{"compound": "Cr at the Mo(110)/TiN(111) coincidence interface with Ti-terminated TiN", "system": "solute coverage 1 atom per 0.98 nm², 14:13 coincidence cell, 0.8° rotation, TiN strained 0.2% and -2.7%", "method": "DFT (PBEsol)", "remark": "not checked against measurements; an idealized interface, with no sites tried inside the TiN", "segregation energy from a substitutional site in bulk Mo (negative if bound) (most stable site) [eV]": 0.03}
{"compound": "beryllium solute at the Σ3[1-10](112) symmetrical tilt grain boundary in body-centered cubic molybdenum", "system": "0.73 nm² per solute atom", "method": "r2SCAN meta-GGA", "remark": "this method missed its lab check", "segregation energy from a substitutional site in bulk Mo (negative if bound) (most stable site) [eV]": -0.18}